Calculated properties

HSE06 run on F2 Ge1 O4 V2 (space group Pnma), biaxially strained by -2% in the (100) plane (remark: doubtful: the cells may differ in a second way, such as a distortion that only some of them made, so their differences needn't come from the stated change) finished: theoretical band gap = 2.71 eV